Calculated properties

We ran DD-PBE0 on HSE06 geometries on the complex formed by a vacant N site and Al-site Zr in wurtzite AlN (charge +1, spin 1/2, about Cs symmetry, nucleus: Al with 4 N at 1.87 to 1.89 Å, 3.18 Å from the atom with the most spin, mean of 2 alike) and found that its quadrupole coupling eQVzz/h of ²⁷Al is -3.35 MHz and its net spin on the atom (in its Voronoi cell) is 0.003 electrons.

We ran PBEsol on HSE06 geometries on the complex formed by Al-site Y and Al-site Ga in α-Al₂O₃ (charge +1, spin 1/2, about C1 symmetry, nucleus: Al with 6 O at 1.80 to 2.02 Å, 2.0 Å from the atom with the most spin) and found that its quadrupole coupling eQVzz/h of ²⁷Al is 4.56 MHz and its net spin on the atom (in its Voronoi cell) is -0.004 electrons.